Computed values

formula, case, theory, Ge–F bond distance [angstrom]
[GeF3]⁻ dissolved in water, "trigonal pyramidal, S = 0", B3LYP-D4/C-PCM with no outer waters, 1.874